Simulation summary

Calculations on RbC8 (P6/mmm) with r2SCAN yield a density of states within about 0.2 eV of the Fermi level of 0.228 states/eV per atom. Calculations on AlBGa₂P₄ (Cm, #8) with PBEsol yield an energy of formation of -0.31 eV/atom. Calculations on half-Heusler BiFeNb with r2SCAN+rVV10 yield an energy of formation of 0.14 eV/atom. With PBE, we obtain for Cu₃Mn₃Sn₂ (P6̄m2, #187) a net moment of 1.00 μB/atom. Calculations on Co₆Pd (P3̄m1, #164) ((0001) biaxial strain, ε∥ = +1.5%, ε⊥ = 0) with PBEsol yield a mean distance to the nearest neighbour of 2.445 Å, a shortest distance from Pd to its first shell of neighbours of 2.557 Å and a longest distance from Pd to its first shell of neighbours of 2.647 Å. Calculations on Cs₂FH (R3̄m, #166) with PBE (remark: without LO-TO splitting) yield a top optical phonon of 592 cm-1. With PBE, we obtain for Pt3Cd3In2 (Pmm2) (-0.5% uniaxial strain along [010]) a longest distance from Cd to its first shell of neighbours of 3.214 Å and a mean transverse strain of 0.198 %. Calculations on ZrTaCSi (R3m) (at 9 GPa) with PBE yield a calculated band gap of 0.00 eV. Calculations on a 2D sheet of As₂Br₂TaV (biaxially strained in plane by +1%) with PBEsol yield a density of states within about 0.2 eV of the Fermi level of 0.696 states/eV per atom, a spin polarisation near the Fermi level of -36.03 %, a largest spin moment on one atom of 0.723 μB, an energy relative to the unstrained cell of 1.880 meV/atom and a mean in-plane stress, positive in tension of 0.982 N/m. Calculations on GaLaO₄Sr (I4mm, #107) (under biaxial strain of +0.75% in the (110) plane) with HSE06@PBE yield a calculated smallest direct gap of 5.416 eV. Calculations on CdHgBr2I2 (P-4m2) (+1.5% biaxial strain in the (001) plane) with PBE+D3(BJ) yield a lattice constant a of 4.380 Å, a lattice constant c of 11.52 Å, a density of 5.460 g/cm³, a mean distance to the nearest neighbour of 2.747 Å, a shortest distance from Cd to its first shell of neighbours of 2.812 Å and a longest distance from Cd to its first shell of neighbours of 2.812 Å. With r2SCAN, we obtain for CdSn2O3 (C2/m) (+2.4% uniaxial strain along [010]) a longest distance from Sn to its first shell of neighbours of 2.227 Å and a mean transverse strain of -0.556 %.